crystal & symmetry & system & method & result \\
\hline
Al6Ga2Co & P31m, no. 157 & neutral Al-on-Ga antisite, periodic cell with 54 atoms & DFT (r2SCAN) & electronic density of states near the Fermi level (within about 0.4 eV) 0.270 states/eV per atom \\
In2RhBa & - & (001) film, about 8 Å thick, with aluminum in place of the outermost indium & hybrid DFT (HSE06) & electronic density of states near the Fermi level (within about 0.2 eV) 0.187 states/eV per atom \\